DFT results

## BeCdSe₂ (beryllium cadmium selenide) (P4̄m2), neutral Be vacancy (VBe), 32-atom cell, from the pure elements
HSE06 results
remark: doubtful: it includes the strain energy of another functional's geometry
formation energy: 4.12 eV

## intermetallic ScV₃Ru₄ (P4/mmm)
rMS-RPBEl results
near-Fermi-level density of states (DOS, window half-width ≈ 0.4 eV): 1.164 states/eV per atom

## intermetallic SrPdAuSn₂ (100) (P4/nmm), 4.7 Å film
HSEsol results
calculated electronic band gap: 0.00 eV

## HfVGe (hafnium vanadium germanide) (P4/nmm), (001)-oriented surface, 14.4 Å film
r²SCAN results
surface energy per unit area: 2.36 J/m²

## ZrTaC₂ (zirconium tantalum carbide) (Pmmn), (010)-oriented surface, 6.8 Å film
r²SCAN results
surface energy per unit area: 1.57 J/m²

## MoTe₂ (molybdenum telluride) (P6̄m2)
HSE06 results
calculated electronic band gap: 1.26 eV
lab value: MoTe2 (phase not stated): band gap 1.0 eV (approximate)

## Co5CuGa4 (P4/mmm)
HSE12s results
remark: doubtful: the run may have ended in a false, metastable or unconverged electronic or spin state
near-Fermi-level density of states (DOS, window half-width ≈ 0.2 eV): 0.321 states/eV per atom
spin polarisation near the Fermi level: -47.79 %
largest on-site spin moment: 1.907 μB

## HgSbAs (P3m1), Ga incorporated on the Sb sublattice (GaSb), 1 in 9
optB86b-vdW results
remark: doubtful
near-Fermi-level density of states (DOS, window half-width ≈ 0.4 eV): 0.286 states/eV per atom